1. m-hafnium dioxide, complex formed by Cu in an interstitial position and a Lu substitutional on Hf, charge +1, spin 1/2, about C1 symmetry, nucleus: Hf with 7 O at 2.05 to 2.20 Å and 1 Cu at 2.55 Å, 2.55 Å from the atom with the most spin: PBEsol on HSE06 geometries net unpaired spin inside the atomic Voronoi polyhedron -0.004 electrons
2. 4H-silicon carbide, complex formed by a Sc substitutional on Si and an O substitutional on C, 4H polytype, charge 0, spin 1/2, on the hexagonal site of C and the quasi-cubic site of Si, about C1 symmetry, nucleus: Si with 4 C at 1.87 to 1.89 Å, 2.93 Å from the atom with the most spin: r2SCAN on HSE06 geometries net unpaired spin inside the atomic Voronoi polyhedron 0.027 electrons
3. ordered Hf₀.₅Zr₀.₅O₂ [Pc, no. 7], complex formed by a W substitutional on Hf and a Si substitutional on Hf, polar orthorhombic phase, Hf and Zr in alternate (001) planes, charge 0, spin 1, about C1 symmetry, nucleus: Zr with 7 O at 2.11 to 2.30 Å, 3.36 Å from the atom with the most spin: HSE06 hybrid DFT net unpaired spin inside the atomic Voronoi polyhedron 0.009 electrons, Ns↑ − Ns↓ in the atom's PAW sphere 0.003 electrons, integrated d spin density inside the atomic PAW sphere 0.007 electrons
4. Si (silicon), complex formed by substitutional S and substitutional Ge, charge +1, spin 1/2, about C3v symmetry, nucleus: Si with 1 S at 2.34 Å and 3 Si at 2.34 to 2.37 Å, 4.19 Å from the atom with the most spin, mean of 3 alike: PBEsol on HSE06 geometries net unpaired spin inside the atomic Voronoi polyhedron 0.050 electrons